DFT results

- reaction CH<sub>2</sub>CHCHCHO* + O* → CH<sub>2</sub>CHCHCO* + OH* on the Ru(0001) surface: optB88-vdW//rev-vdW-DF2 (remark: the same calculation in rev-vdW-DF2 missed its lab check) activation barrier with respect to the separately adsorbed reactants 1.49 eV